{"formula": "ZrTiCS", "sg": "P-3m1", "xc": "r2SCAN meta-GGA", "density of states at the Fermi level [per eV per atom]": 0.19}
{"formula": "double perovskite La2CoRuO6", "xc": "r2SCAN+U", "mh* along b [m0]": 2.1, "a-axis hole effective mass [m0]": 4.9}
{"formula": "PtCrSbO6", "sg": "P4_2nm", "xc": "r2SCAN+U", "single-crystal elastic constant C11 [GPa]": 279, "single-crystal elastic constant C12 [GPa]": 224, "single-crystal elastic constant C13 [GPa]": 159, "single-crystal elastic constant C33 [GPa]": 508, "single-crystal elastic constant C44 [GPa]": 113, "single-crystal elastic constant C66 [GPa]": 230}
{"formula": "In2Ta3Se6", "sg": "P-6m2", "xc": "r2SCAN+rVV10", "E_f [eV atom⁻¹]": -0.8}
{"formula": "chalcopyrite LiInTe2", "sg": "I-42d", "xc": "r2SCAN+rVV10", "indium 5s occupation number per atom": 1.1, "occupied In 5s band center relative to the valence band maximum [eV]": -5.60, "indium 5p occupation number per atom": 1.7, "tellurium 5s occupation number per atom": 1.7, "occupied Te 5s band center relative to the valence band maximum [eV]": -10.31, "tellurium 5p occupation number per atom": 4.6}
{"formula": "La3CoAl", "sg": "C2/m", "xc": "r2SCAN meta-GGA", "density of states at the Fermi level [per eV per atom]": 0.74}
{"formula": "Hg2CdBr6", "sg": "C2/m", "xc": "r2SCAN+rVV10", "Vzz(Cd) [×10²¹ V/m²]": -12.1, "cadmium electric field gradient (EFG) asymmetry parameter": 0.09}
{"formula": "ZrFe6Sn6", "sg": "P6/mmm", "xc": "r2SCAN meta-GGA", "mean Bader basin volume V_Bader of Zr [Å3]": 15.9, "mean Bader basin volume V_Bader of Fe [Å3]": 13.2, "mean Bader basin volume V_Bader of Sn [Å3]": 21.2}
{"formula": "Ba3ZnU2O9", "sg": "P-3m1", "xc": "r2SCAN+U", "E_f [eV atom⁻¹]": -3.2}
{"formula": "CrF3", "sg": "P4/mbm", "xc": "r2SCAN+U shifted to the HSE06 gap", "direct absorption onset at α = 1 μm⁻¹ [eV]": 5.42, "theoretical absorption onset relative to the band gap [eV]": 0.35, "direct absorption onset at α = 10 μm⁻¹ [eV]": 6.83, "coefficient of direct absorption for 589 nm light [per μm]": 0.00, "ideal solar cell efficiency for a 0.5 μm thick absorber with direct absorption only [%]": 0.0}
{"formula": "Mg2Ru2In", "sg": "Cmmm", "xc": "r2SCAN meta-GGA", "shortest Ru–Ru bond length [Å]": 2.56, "nearest-neighbour bond length d(Mg–Ru) [Å]": 2.72, "nearest-neighbour bond length d(Ru–In) [Å]": 2.79}
{"formula": "Rb2LiPBr6", "sg": "Fm-3m", "xc": "HSE06 hybrid DFT", "theoretical E_gap [eV]": 2.6}
{"formula": "Ba3Mg3In8", "sg": "Immm", "xc": "r2SCAN meta-GGA", "interband ε2 at 0.5 eV": 57, "interband ε2 at 0.75 eV": 34, "interband ε2 at 1 eV": 32, "interband ε2 at 1.25 eV": 37, "interband ε2 at 1.5 eV": 33, "interband ε2 at 2 eV": 26}
{"formula": "CaMgRu2Ge2", "sg": "P4mm", "xc": "r2SCAN meta-GGA", "plasma frequency ωp [eV]": 2.47, "√⟨v_F²⟩ [×10⁵ m/s]": 3.29, "ρ·λ [×10⁻¹⁶ Ω m²]": 29.8, "smallest intraband plasma frequency [eV]": 1.00, "largest principal plasma frequency [eV]": 2.94, "ρ × λ (best axis) [×10⁻¹⁶ Ω m²]": 21.5}
{"formula": "Ti3Pd4Au", "sg": "Pmma", "xc": "r2SCAN meta-GGA", "E_f [eV atom⁻¹]": -0.5}
{"formula": "WNi5Cu2", "sg": "I4/mmm", "xc": "r2SCAN meta-GGA", "plasma frequency ωp [eV]": 3.41, "√⟨v_F²⟩ [×10⁵ m/s]": 2.33, "ρ·λ [×10⁻¹⁶ Ω m²]": 12.1, "smallest intraband plasma frequency [eV]": 3.33, "largest principal plasma frequency [eV]": 3.45, "ρ × λ (best axis) [×10⁻¹⁶ Ω m²]": 11.4}
{"formula": "CsCl-type TmIr", "xc": "r2SCAN meta-GGA", "unscreened Drude ħω_p [eV]": 4.43, "energy of the lowest plasmon mode [eV]": 11.98, "plasmonic quality factor −ε1/ε2 at 633 nm": 1.1, "absorptance averaged over the solar spectrum in the opaque limit [%]": 34, "VLT (10 nm film) [%]": 45, "mean imaginary part of the interband dielectric function from 800 to 2500 nm": 55}
{"formula": "Sc6CuGa5", "sg": "Cmmm", "xc": "r2SCAN meta-GGA", "scandium 3d occupation number per atom": 1.9, "scandium 3d band centre (filled states only, Fermi level at zero) [eV]": -1.90, "copper 3d occupation number per atom": 9.7, "copper 3d band centre (filled states only, Fermi level at zero) [eV]": -3.12, "gallium 4s occupation number per atom": 1.2, "gallium 4s band centre (filled states only, Fermi level at zero) [eV]": -6.69}
{"formula": "Sr2BiAlO6", "sg": "Fm-3m", "xc": "HSE06 hybrid DFT", "theoretical E_gap [eV]": 1.9}
{"formula": "CrTa3Se6", "sg": "P6_322", "xc": "r2SCAN meta-GGA", "average net Bader charge per Cr atom [e]": 1.17, "average net Bader charge per Ta atom [e]": 1.48, "average net Bader charge per Se atom [e]": -0.93}
{"formula": "Ba2SnS5", "sg": "P2_1/c", "xc": "r2SCAN+rVV10 shifted to the HSE06 gap", "n∞": 2.31, "high-frequency dielectric constant ε∞": 5.34, "real refractive index (589 nm)": 2.43, "optical birefringence (λ → ∞)": 0.105, "birefringence (λ = 589 nm)": 0.130, "Abbe no.": 14}
{"formula": "Y2ScRu2", "sg": "Immm", "xc": "r2SCAN meta-GGA", "E_f [eV atom⁻¹]": -0.4}
{"formula": "C2H12F5N6Sb", "sg": "C2/m", "xc": "r2SCAN+rVV10", "energy above the convex hull [meV/atom]": 7, "cohesive energy Ec [eV atom⁻¹]": 3.98, "ρ [g/cm³]": 2.14, "ΔEf with SOC [eV atom⁻¹]": -0.927}
{"formula": "SrLaAsS", "sg": "R3m", "xc": "r2SCAN+rVV10", "energy spacing of the two uppermost valence bands [eV]": 0.00}